[LAK on r²SCAN geometries] a-InGaZnO4 at a low density of 5.53 g/cm³, Zn atom (bonded to 4 O; 1.85 Å from the defect) at an O vacancy (charge 0; the missing O was bonded to 1 In, 1 Ga and 1 Zn; nearest metals Ga at 1.6 Å, In at 1.8 Å, Zn at 1.9 Å, Zn at 3.1 Å and Zn at 3.1 Å) (remark: such values missed their lab check; a learned potential made the glass; includes a lasting rearrangement of the glass): electric quadrupole interaction constant C_Q(⁶⁷Zn) = -11.6 MHz